According to ωB97M-V//r2SCAN+rVV10 with a CCSD(T) cluster correction, the reaction O-Si(OEt)3* + H2O → O-Si(OH)(OEt)2* + EtOH (co-reactant's ligand exchange; following O-H* + Si(OEt)4 → O-Si(OEt)3* + EtOH; the grafted Si is bonded to one O of the surface) on a-SiO₂ with 4.1 OH/nm² (1.45 nm² surface cell) (remark: not checked against measurements; one patch of a glass that a learned potential made) has an adsorption energy before reaction (negative if bound) of -0.47 eV, an overall reaction energy, from separated reactants to separated products of 0.33 eV, an energy of reaction from isolated reactants to adsorbed products, before any product desorbs of 0.03 eV and a desorption energy of the gaseous product of 0.30 eV.